First-principles data

formula  space group  case  method  remark  average electron effective mass [m_e]  experiment
AlIn$_{2}$N$_{3}$  P$\bar{3}$m1, trigonal  -  DFT-r2SCAN  -  0.14  -
Sn$_{3}$GeSi$_{2}$N$_{8}$  Pm, monoclinic  at a pressure of 6 GPa  DFT (LDA)  -  0.31  -
In$_{4}$TeSe$_{2}$S  R3m, rhombohedral  -2.25% equibiaxial strain in (0001)  PBE+D3(BJ)  -  0.09  -
BiScH$_{6}$  Fm$\bar{3}$m, cubic  -  SCAN  -  1.24  -
WO$_{3}$  Cmcm, orthorhombic  uniaxial strain ∥ [100]: -1%  DFT-PBE  -  0.39  unstrained WO3 (P21/c): electron mass = 0.9 m_e (298 K, approximate value)
HfSn$_{2}$SiO$_{8}$  Pmmm, orthorhombic  +1% equibiaxial strain in (001)  DFT-r2SCAN  -  0.30  -
LiNbO3-type ZnSnO$_{3}$  R3c, rhombohedral  -  DFT-PBE  -  0.16  -
Al$_{2}$PAs  R3m, rhombohedral  -  DFT-PBEsol  -  0.31  -
ScInAlN$_{3}$  I4mm, tetragonal  -  PW91  doubtful  0.32  -
delafossite ScCuO$_{2}$  R$\bar{3}$m, rhombohedral  at a pressure of 3 GPa  DFT-r2SCAN  -  0.68  -
wurtz-stannite Li$_{2}$CdSnS$_{4}$  -  +3% equibiaxial strain in (010)  DFT-r2SCAN  -  0.28  -
HfGeO4  I41/a  -3% biaxial strain in the (001) plane  DFT-PBEsol  -  0.75  -
Si3CO8  C2  -  PBE+D3  -  0.84  -
CaMg2Bi2  P-3m1  +3% uniaxial strain along [0001], other dimensions held  r2SCAN+D3(BJ)  -  0.07  -
orthorhombic ZnSiN2  Pna21  -2% uniaxial strain along [001]  DFT (LDA)  -  0.37  -
PNb2VO10  Pm  -  DFT-PBE  doubtful  3.57  -
RuO$_{4}$  C2/c, monoclinic  at a pressure of 6 GPa  vdW-DF-C09  -  1.74  -
InGaS$_{2}$  -  sheet  DFT-PBEsol  -  0.21  -
MgZn$_{4}$O$_{5}$  R3m, rhombohedral  +4.5% equibiaxial strain in (0001)  DFT-PBE  -  0.15  -
KBiO2  R-3m  at 7.5 GPa  BLYP  -  0.35  -
MgGeN$_{2}$  R$\bar{3}$m, rhombohedral  -  PBE+D3+SOC  -  0.38  -
Ba$_{2}$ZrPbO$_{6}$  P4/mmm, tetragonal  -  AM05  doubtful: the gap is so narrow that the bands may be inverted  0.18  -
lonsdaleite (C)  P6$_{3}$/mmc, hexagonal  at a pressure of 8 GPa  DFT (LDA)  -  0.37  C (diamond, Fd-3m) at ambient pressure: electron mass = 0.386 m_e (single crystal, conductivity, time-resolved cyclotron resonance)
CdP$_{2}$  I4$_{1}$22, tetragonal  -  WC  -  0.33  -